[harmonic transition-state theory on RPBE//rev-vdW-DF2] reaction Co(tmeda)Cl2* → Co(CH3N(CH2)CH2CH2N(CH3)CH3)Cl2* + H* on Si-terminated CoSi2(111) precovered with 8.1 Cl per nm², 1.49 nm² cell, tmeda: tetramethylethylenediamine (remark: the surface itself rearranges; the barrier may be far too high, as the path may not begin at the reactant's lowest pose; may be too fast, as any rise to the separated fragments isn't counted): decadic logarithm of the forward rate coefficient in s⁻¹ at 200 °C = -24.6, decadic logarithm of the forward rate coefficient in s⁻¹ at 300 °C = -18.3, decadic logarithm of the forward rate coefficient in s⁻¹ at 400 °C = -13.9
[rev-vdW-DF2] BH2OC(CH3)(CHC(CH3)(O))* → BHOC(CH3)(CHC(CH3)(O))* + H* on Ir(211) (remark: not checked against measurements; a bond is so stretched that an adsorbate may be little more than its pieces; a lower, chelated state may have been missed): reaction energy for separately adsorbed reactants and products = -0.59 eV
[r²SCAN] monoclinic HfO2 (space group P21/c), Sn on Hf's site next to interstitial Li, charge +1 (remark: such values missed their lab check): O 1s binding energy shift from the defect-free crystal in the initial-state approximation, for one atom 2.9 Å from the defect centre (lower value of 2 site types at this distance) = 0.38 eV, initial-state O 1s core-level binding energy shift relative to the pristine crystal for an atom 2.9 Å from the defect center (higher value of 2 inequivalent site types at that distance) = 0.50 eV, O 1s binding energy shift relative to defect-free bulk in the initial-state approximation (single atom 3.1 Å from the defect centre) = 0.45 eV, O 1s binding energy shift relative to defect-free bulk in the initial-state approximation (single atom 3.6 Å from the defect centre) = 0.18 eV
[r2SCAN+rVV10] bare θ-TaN(0001), ending in Ta, surface Ta atom (bonded to 3 N, and to Cl and Hf of the adsorbate; level with the adsorbate-free surface's top heavy atom; one of 2 alike) beside reacted HfCl4 (split into Cl2Hf (on Ta) and 2 × Cl (on Ta)), coverage 1.12 per nm² (remark: the surface is metastable, as it has a lower form; other products may be lower): shortest Ta–N bond = 2.20 angstrom, largest bond length d(Ta–N) = 2.23 angstrom, surface–adsorbate Ta–Cl bond length = 2.57 angstrom, surface–adsorbate Ta–Hf bond length = 2.77 angstrom
[r2SCAN molecular dynamics] F-Si(100)(2×1) with one Si-F bond on each dimer atom, one impact of a neutral 50 eV Ar atom, incident along the normal, on a line that passes 1.28 Å from F 1.5 Å above the top and 1.26 Å from Si at the top, slab at 0 K, depths below the host's highest atom, negative above it (remark: one trajectory, not a mean): depth of the projectile at t = 330 fs = -3.65 angstrom
[LAK on r2SCAN geometries] gallium zinc oxide (amorphous, 5 Ga per 1 Zn), Ga atom (bonded to 4 O at 1.82 to 1.90 Å) (the higher in coupling of 2 such), defect-free, quenched sample 5 (remark: such values missed their lab check; a learned potential made the glass): NQCC C_Q for Ga-71 = 18.1 MHz
[rev-vdW-DF2] surface reaction B2_ads → 2 B_ads at the Co/Si-terminated (100) surface of CoSi (remark: the saddle has no imaginary mode on a rigid slab; the surface itself rearranges): Q_ads^TS (Bader, net) = -1.58 e
[r²SCAN] 4H-SiC, (P_{Si} + Mg_{Si}) complex, 4H polytype, charge -1, C1 symmetry, local vibrational mode: the highest of 2, mostly of atoms other than the defect's P (remark: may lie within the host's longitudinal optical band): harmonic vibrational frequency = 971 cm⁻¹
[r²SCAN] TiAl3 (space group I4/mmm), dissolved Cr, rich limits set by the pure elements or spontaneous vacancies, ignoring other compounds (remark: this method missed its lab check; this route is in doubt): equilibrium activation energy for diffusion by the Al vacancy mechanism, relative to its most stable site (Ti-rich limit) = 2.80 eV, equilibrium E_a for Al-vacancy-assisted diffusion from the ground-state site, Al-rich = 5.12 eV
[r²SCAN] indium gallium oxide (amorphous, 2 In per 1 Ga), O atom (bonded to 2 In and 1 Ga; 3.05 Å from the defect) at an O vacancy holding two H (charge +2; as one H on metal and a hydroxyl; the missing O was bonded to 2 In and 2 Ga; nearest metals Ga at 1.9 Å, In at 2.2 Å, In at 2.3 Å, Ga at 3.3 Å and Ga at 3.5 Å) (remark: not checked against measurements; a learned potential made the glass; without the cell's charged background, about 0.2 eV higher per unit of positive charge; with the core hole its sign may differ): O 1s XPS binding energy shift (initial-state approximation) referenced to the mean of all O sites in the defect-free film = -0.08 eV, O 1s binding energy shift in the initial-state approximation, relative to the same atom without the defect = 0.11 eV
[harmonic transition-state theory on rev-vdW-DF2] the reaction NH3* → NH2* + H* on Ru(10-15) precovered with 2.4 Me-amd per nm², 1.69 nm² cell, Me-amd: N,N'-dimethylacetamidinate (remark: this method missed its lab check on clean surfaces' barriers; any barrier to entering the layer is left out): base-10 logarithm of the reaction probability per incident gas molecule at 300 °C, if not blocked by the layer = -3.4
[TASK] Ga on Hf's site near the interface of amorphous HfO2 on amorphous InGaZn4O7, 0.4 Å into the amorphous HfO2 from interface 2, at a site bonded to 7 O (remark: one site in one model; shallow levels aren't counted): stable charge state at the VBM of amorphous InGaZn4O7 = 1 e, q at E_F = E_CBM of amorphous InGaZn4O7 = -1 e
[r2SCAN+rVV10] wurtzite Al0.86B0.14N(0001) sandwiched between short-circuited N-terminated MoN(0001) electrodes, 8 cation planes thick, ordered alloy with zigzag chains of the rarer cation, NiAs-type MoN strained to fit the film, abrupt single-domain model (remark: not checked against measurements; the electrode is strained by up to 6.4%; an electrode reconstructed): out-of-plane polarization change ΔP_z from the layered hexagonal phase to the film-center structure at zero field = 133.7 μC/cm2, out-of-plane strain ε_33 at the film's midplane (reference: bulk at the same in-plane lattice) = -0.2 %
[r2SCAN on HSE06 geometries] hexagonal La2O3 (space group P-3m1), Al on La's site next to interstitial H, charge 0, spin 1/2, about C1 symmetry, nucleus: Al with 4 O at 1.79 to 1.80 Å, part of the defect, 4.08 Å from the atom with the most spin (remark: this charge is never the stable one; the cell is far too small for this state; the isotropic part lacks core polarization): ²⁷Al isotropic hyperfine coupling constant = 11.1 MHz, ²⁷Al anisotropic hyperfine constant b (A∥ = a + 2b) = 0.28 MHz
[G0W0@ωB97X-D3(BJ)//ωB97X-D3(BJ)] gaseous SiI(NMe2)3, name: tris(dimethylamino)iodosilane (remark: not checked against measurements): BE of occupied level 13 (levels counted from the highest, degeneracies grouped) = 20.4 eV, BE of occupied level 14 (levels counted from the highest, degeneracies grouped) = 20.6 eV, BE of occupied level 15 (levels counted from the highest, degeneracies grouped) = 21.0 eV, BE of occupied level 16 (levels counted from the highest, degeneracies grouped) = 23.0 eV, BE of occupied level 17 (levels counted from the highest, degeneracies grouped) = 27.6 eV, BE of occupied level 18 (levels counted from the highest, degeneracies grouped) = 28.2 eV
[r2SCAN on HSE06 geometries] cubic Y2O3 (space group Ia-3, cubic), (F_{O} + Ca_{Y}) complex, charge -1, spin 1/2, on the Y site with 6 O at a mean 2.28 Å, about C1 symmetry, nucleus: F with 1 Ca at 2.30 Å and 3 Y at 2.34 to 2.42 Å, part of the defect, 2.34 Å from the atom with the most spin (remark: in a test radical the isotropic part was over 25% off the all-electron value): isotropic ¹⁹F hyperfine coupling constant = 208 MHz, ¹⁹F dipolar hyperfine coupling T (A∥ = A_iso + 2T) = 33.0 MHz